Calculated properties

We ran MACE-MPA-0 (machine-learned potential) on Cr2AuSe4 (Fd-3m) and found that its shear modulus (Hill average) is 6.32 GPa, its Young's modulus (Hill average) is 18.31 GPa, its elastic constant C11 is 61.40 GPa, its elastic constant C12 is 59.74 GPa, its elastic constant C44 is 17.26 GPa and its Poisson's ratio (Hill average) is 0.449.
When the (110) surface of Mn5Fe2Ni3 (Cmmm) (4.6 Å film) is calculated with PBEsol (remark: doubtful), the net magnetic moment is 1.70 μB/atom.
We ran HISS on Ag2GeS2Te(010) (#44) (17.8 Å thick layer) and found that its ionization energy is 5.86 eV.
When Ba3In2O4S2(101) (#139) (12.7 Å thick layer) is calculated with SevenNet-0 (machine-learned potential), the surface energy is 0.59 J/m2.
When Hf2Te3SCl4 (#8) is calculated with rev-vdW-DF2, the onset of strong absorption (10 per μm) is 1.068 eV, the reflectance at 589 nm is 31.92 %, the refractive index at 589 nm is 3.240, the extinction coefficient at 589 nm is 1.029, the refractive index at 193 nm is 1.924 and the extinction coefficient at 193 nm is 1.337.
We ran r²SCAN+D3(BJ)-ATM on a neutral Te self-interstitial in Zn6S3Se2Te (#8) (36-site supercell, all Δμ = 0 relative to the elemental phases) and found that its formation energy is 3.36 eV.
When Ta2NiSi2(100) (#12) (8.3 Å thick layer) is calculated with r2SCAN, the density of states within about 0.2 eV of the Fermi level is 0.661 states/eV per atom.
We ran PET-OMat-S (machine-learned potential) on a neutral vacancy on the H sublattice (site 1 of 3) in NpH3 (#164) (H-rich case, periodic cell with 48 atoms) (remark: doubtful: the cells may differ in a second way, such as a distortion that only some of them made, so their differences needn't come from the stated change) and found that its formation energy is 0.55 eV.
We ran PBEsol on Ga2STe2 (#44) and found that its formation energy is -0.39 eV/atom.
We ran HSE06 on a free-standing 2D crystal of TiHf2S6 (#162) (1-layer-thick film) and found that its electron affinity is 5.17 eV.
We ran HSE06 on a neutral Al vacancy (site 3 of 4) in Sc3InAl4N8 (Pm) (48-atom cell, from the pure elements) and found that its formation energy is 9.32 eV.
When Ga13CN (#160) is calculated with r2SCAN, the density is 5.388 g/cm³, the mean distance to the nearest neighbour is 2.125 Å, the lattice constant a is 7.483 Å, the lattice constant c is 17.78 Å, the mean distance from C to its 4 nearest neighbours is 1.962 Å and the mean distance from N to its 4 nearest neighbours is 1.965 Å.